Simulation summary

r2SCAN run on CaPtAu2Ga4 in R-3m, 197Au Mössbauer spectrum finished: quadrupole splitting (QS) at the Au site = 3.05 mm/s, EFG V_zz (Au) = 28.7 ×10²¹ V/m², asymmetry parameter of the electric field gradient at Au = 0.00
r2SCAN run on YAuSb₂ in P4/nmm, 197Au Mössbauer resonance finished: quadrupole splitting (QS) at the Au site = -0.07 mm/s, EFG V_zz (Au) = -0.66 ×10²¹ V/m², asymmetry parameter of the electric field gradient at Au = 0.00